Calculated properties

Q: What does DD-r2SCAN give for Sn on the In site next to Li on the Zn site in monoclinic IGZO in P2/m (ordered cation arrangement, at the In site with 6 O nearest neighbours, mean distance 2.19 Å, net magnetization 2 μB in charge state +2 and 1 μB in charge state +1) (remark: the pair isn't bound at some charges; from an extrapolated curve; such values missed their lab check)?
A: The Franck–Condon shift dFC in charge state +2, from the geometry of charge state +1 is 1.05 eV and the mean number of phonons emitted (Huang–Rhys factor) on relaxing in charge state +2 from the charge +1 geometry is 31.

Task: estimate the DD-r2SCAN result for an interstitial O atom next to a substitutional Pt dopant in silicon (total magnetization (μB): 0 for q = 0, 1 for q = -1) (remark: such values missed their lab check).
Answer: Franck–Condon shift dFC in charge state 0, from the geometry of charge state -1 0.11 eV, mean number of phonons emitted (Huang–Rhys factor) on relaxing in charge state 0 from the charge -1 geometry 5.6, effective phonon energy at charge 0, 0/-1 configuration coordinate 20 meV, Franck–Condon shift dFC in charge state -1, from the geometry of charge state 0 0.11 eV, mean number of phonons emitted (Huang–Rhys factor) on relaxing in charge state -1 from the charge 0 geometry 5.5 and effective phonon energy at charge -1, 0/-1 configuration coordinate 20 meV

Task: estimate the HISS result for an interstitial H atom in gallium(III) phosphide (M_tot = 0 μ_B at q = +1, M_tot = 1 μ_B at q = 0, metastable state at q = +1) (remark: one charge is never the lowest (negative U); such values missed their lab check).
Answer: Franck–Condon shift dFC in charge state +1, from the geometry of charge state 0 0.43 eV, mean number of phonons emitted (Huang–Rhys factor) on relaxing in charge state +1 from the charge 0 geometry 26, effective phonon energy at charge +1, +1/0 configuration coordinate 16 meV, Franck–Condon shift dFC in charge state 0, from the geometry of charge state +1 0.45 eV, mean number of phonons emitted (Huang–Rhys factor) on relaxing in charge state 0 from the charge +1 geometry 25 and effective phonon energy at charge 0, +1/0 configuration coordinate 18 meV

Task: estimate the HSE06 result for Cl on C's site next to vanadium (V, which isn't a vacancy) on Si's site in 4H-SiC in P63mc (on the quasi-cubic site of C and the quasi-cubic site of Si, net spin 2 μB at charge +2 and 3 μB at charge +1) (remark: the spin is unsure; such values missed their lab check).
Answer: Franck–Condon shift dFC in charge state +2, from the geometry of charge state +1 0.64 eV, mean number of phonons emitted (Huang–Rhys factor) on relaxing in charge state +2 from the charge +1 geometry 12, effective phonon energy at charge +2, +2/+1 configuration coordinate 48 meV, Franck–Condon shift dFC in charge state +1, from the geometry of charge state +2 0.29 eV, mean number of phonons emitted (Huang–Rhys factor) on relaxing in charge state +1 from the charge +2 geometry 5.8 and effective phonon energy at charge +1, +2/+1 configuration coordinate 40 meV

Q: What does r2SCAN give for Si on the B site in h-boron nitride (total magnetization (μB): 0 for q = +1, 1 for q = 0) (remark: such values missed their lab check)?
A: The Franck–Condon shift dFC in charge state +1, from the geometry of charge state 0 is 1.79 eV.

Task: estimate the HISS result for Si on the Hf site next to Nb on the Hf site in m-hafnia (M_tot = 2 μ_B at q = -1, M_tot = 1 μ_B at q = -2, metastable state at q = -2) (remark: from an extrapolated curve; such values missed their lab check).
Answer: Franck–Condon shift dFC in charge state -2, from the geometry of charge state -1 0.82 eV and mean number of phonons emitted (Huang–Rhys factor) on relaxing in charge state -2 from the charge -1 geometry 23

Task: estimate the HSE06 result for a vacancy on the O sublattice next to N on the O site in alpha-aluminum oxide (M_tot = 0 μ_B at q = +3, M_tot = 1 μ_B at q = +2, metastable state at q = +2) (remark: it has rearranged away from the named sites; a lower electronic state was found; such values missed their lab check).
Answer: Franck–Condon shift dFC in charge state +3, from the geometry of charge state +2 2.69 eV and Franck–Condon shift dFC in charge state +2, from the geometry of charge state +3 4.58 eV

Task: estimate the r2SCAN result for a vacancy on the Ga sublattice next to In on the Ga site in gallium(III) nitride (M_tot = 2 μ_B at q = -1, M_tot = 1 μ_B at q = -2, metastable state at q = -2) (remark: such values missed their lab check).
Answer: Franck–Condon shift dFC in charge state -1, from the geometry of charge state -2 0.37 eV, mean number of phonons emitted (Huang–Rhys factor) on relaxing in charge state -1 from the charge -2 geometry 8.3, effective phonon energy at charge -1, -1/-2 configuration coordinate 33 meV, Franck–Condon shift dFC in charge state -2, from the geometry of charge state -1 0.37 eV, mean number of phonons emitted (Huang–Rhys factor) on relaxing in charge state -2 from the charge -1 geometry 7.5 and effective phonon energy at charge -2, -1/-2 configuration coordinate 38 meV

Q: What does DD-r2SCAN give for Ag on the Zr site in monoclinic zirconium dioxide (total magnetization (μB): 0 for q = -1, 1 for q = -2) (remark: such values missed their lab check)?
A: The Franck–Condon shift dFC in charge state -1, from the geometry of charge state -2 is 1.18 eV, the mean number of phonons emitted (Huang–Rhys factor) on relaxing in charge state -1 from the charge -2 geometry is 32, the effective phonon energy at charge -1, -1/-2 configuration coordinate is 31 meV, the Franck–Condon shift dFC in charge state -2, from the geometry of charge state -1 is 1.26 eV, the mean number of phonons emitted (Huang–Rhys factor) on relaxing in charge state -2 from the charge -1 geometry is 38 and the effective phonon energy at charge -2, -1/-2 configuration coordinate is 28 meV.

Q: What does HISS give for S on the O site next to F on the O site in α-quartz silicon dioxide (M_tot = 1 μ_B at q = 0, M_tot = 0 μ_B at q = -1, metastable state at q = -1) (remark: one charge is never the lowest (negative U); such values missed their lab check)?
A: The Franck–Condon shift dFC in charge state 0, from the geometry of charge state -1 is 2.82 eV and the Franck–Condon shift dFC in charge state -1, from the geometry of charge state 0 is 1.78 eV.

Q: What does HSE06 give for Al on Si's site next to C on Si's site in β-Si3N4 in P63/m (net spin 2 μB at charge +1 and 1 μB at charge 0) (remark: the same atoms are lower as another defect; from an extrapolated curve; such values missed their lab check)?
A: The Franck–Condon shift dFC in charge state +1, from the geometry of charge state 0 is 0.77 eV and the mean number of phonons emitted (Huang–Rhys factor) on relaxing in charge state +1 from the charge 0 geometry is 13.

Q: What does HSE06 give for interstitial O in HfZrO4 in Pc (net spin 0 μB at charge +2 and 1 μB at charge +1, in a metastable form at charge +2) (remark: one charge is never the lowest (negative U); such values missed their lab check)?
A: The Franck–Condon shift dFC in charge state +1, from the geometry of charge state +2 is 4.27 eV.

Task: estimate the HSE06 result for Re on the In site in c-indium(III) oxide (In site surrounded by 6 O atoms averaging 2.18 Å away, m_tot(q = +2) = 2 μB, m_tot(q = +1) = 3 μB, q = +2 not in its ground-state configuration) (remark: such values missed their lab check).
Answer: Franck–Condon shift dFC in charge state +2, from the geometry of charge state +1 0.90 eV, mean number of phonons emitted (Huang–Rhys factor) on relaxing in charge state +2 from the charge +1 geometry 18, effective phonon energy at charge +2, +2/+1 configuration coordinate 47 meV, Franck–Condon shift dFC in charge state +1, from the geometry of charge state +2 0.94 eV, mean number of phonons emitted (Huang–Rhys factor) on relaxing in charge state +1 from the charge +2 geometry 19 and effective phonon energy at charge +1, +2/+1 configuration coordinate 46 meV

Task: estimate the DD-r2SCAN result for C on O's site next to a vacancy of O in β-Ga2O3 in C2/m (on the O site with 3 Ga neighbours at a mean 1.91 Å and the O site with 4 Ga neighbours at a mean 2.01 Å, net spin 1 μB at charge -1 and 0 μB at charge -2, in a metastable form at charge -2) (remark: one charge is never the lowest (negative U); such values missed their lab check).
Answer: Franck–Condon shift dFC in charge state -1, from the geometry of charge state -2 1.17 eV, mean number of phonons emitted (Huang–Rhys factor) on relaxing in charge state -1 from the charge -2 geometry 35, effective phonon energy at charge -1, -1/-2 configuration coordinate 28 meV, Franck–Condon shift dFC in charge state -2, from the geometry of charge state -1 1.10 eV, mean number of phonons emitted (Huang–Rhys factor) on relaxing in charge state -2 from the charge -1 geometry 33 and effective phonon energy at charge -2, -1/-2 configuration coordinate 27 meV